DFT results

formula & symmetry & system & method & remark & result \\
\hline
Nb₈Ir & Fmmm & (001)-oriented surface, film 13.7 angstroms in thickness & HSEsol & doubtful: it includes the strain energy of another functional's geometry & γ_surf 2.83 J/m^2 \\
Nb2V2CN3 & P3m1 & (11-20) surface, 5.8 Å film & r2SCAN+D3(BJ) & - & DOS within ~0.2 eV of EF 0.288 states/eV per atom; spin polarization ratio near the Fermi energy 44.00 %; largest single-site spin moment (m_max) 1.249 μ_B \\
In₃Ga₂Al₂P₇ & R3m & neutral gallium vacancy defect (Vac(Ga)) (site 1 of 2), 42-atom supercell & r2SCAN & doubtful: the moment doesn't fit the electron count, so bands are partly filled on this k-mesh & total spin moment per cell 0.556 μ_B; largest single-site spin moment (m_max) 0.054 μ_B \\
WCoNi₂ & I4/mmm & (100)-oriented surface, film 7.0 angstroms in thickness & PET-OMat-S (machine-learned potential) & - & γ_surf 2.83 J/m^2 \\